When the (11-20) LiBC surface [No. 194] (8.2 Å film) is calculated with DFT (PBEsol), the VBM depth below vacuum is 4.62 eV. When the (110) Ba2SrCa surface [No. 216] (13.3 Å film) is calculated with r2SCAN+SOC, the surface energy is 0.38 J/m². When a neutral Sn vacancy (site 3 of 3) in PbSn5Se6 [C2/m] (36-atom cell) is calculated with DFT (r2SCAN), the calculated E_gap (HOMO-LUMO) is 0.000 eV. When ZrTiGe [No. 46] is calculated with rMS-RPBEl (remark: doubtful: it includes the strain energy of another functional's geometry), the E_form is -0.68 eV/atom. When the (100) La2PdO2 surface [No. 139] (7.9 Å film) is calculated with DFT (LDA), the VBM depth below vacuum is 3.03 eV. We ran mBEEF on Mg4Ce2PtNi [No. 6] (remark: doubtful: the average over energy may be far from the value at the Fermi level itself, and can even change the other way) and found that its DOS within ~0.4 eV of EF is 1.082 states/eV per atom and its spin polarization near EF is 49.27 %. When a Ga-on-Ti substitution (GaTi) in ZrTiSnS6 [No. 156] (1 in 4) is calculated with r2SCAN+D3(BJ), the substitution energy E_sub is 3.71 eV. When CoPd5Cu6Sn4 [Fmmm] is calculated with HISS, the calculated band gap is 0.00 eV. We ran DFT (r2SCAN) on Ba4AgZn [No. 123] and found that its lattice parameter along the a axis is 4.143 Å and its unit cell dimension c is 15.31 Å. We ran DFT (r2SCAN) on MoRu5Al4 [No. 123] and found that its DOS within ~0.4 eV of EF is 0.656 states/eV per atom. When neutral As on the Sb site (AsSb) in Hf4Sb2AsP [No. 164] (32-atom cell) is calculated with DFT (PBEsol) (remark: doubtful), the DOS within ~0.4 eV of EF is 0.254 states/eV per atom. When the (11-20) NaLiBe2As2 surface [No. 164] (7.6 Å film) is calculated with DFT (r2SCAN), the VBM depth below vacuum is 4.60 eV.